Calculations on Ca2CdGe (space group Fmmm, #69) (uniaxial [001] strain of +2%) with revPBE yield a cell volume per atom of 27.1 Å3/atom.

With DFT (PBE), we obtain for MnFeCoNi5 (space group Pmm2) (+1% biaxial strain in the (001) plane) a N(E) within ~0.2 eV of EF of 0.742 states/eV per atom, a spin polarization P close to the Fermi level of -20.81 % and a maximum site-projected spin moment of 3.088 Bohr magnetons.

Calculations on SnGe2Te3 (space group P4/mmm, #123) (6 GPa) with DFT (PBE) yield a cell volume per atom of 26.5 Å3/atom.

Calculations on TaWCo6 (space group P4/mmm, #123) (+1.6% equibiaxial strain in (001), other strain components zero) with rSCAN yield a N(E) within ~0.2 eV of EF of 0.876 states/eV per atom.